DFT results

[SevenNet-0 (machine-learned potential)] anti-CdI2-type dititanium oxide, Al_Ti, substituted fraction x = 1/18: substitution energy E_sub = 1.09 eV
[DFT (r2SCAN)] barium metaniobate in Pbam, no. 55, Pb_Nb, x_Pb = 25%: lattice parameter a = 6.300 Å, lattice parameter b = 10.48 Å, lattice parameter c = 3.915 Å, average distance from the impurity site to the 6 nearest atoms = 2.174 Å, relative change in mean atomic volume = 3.357 %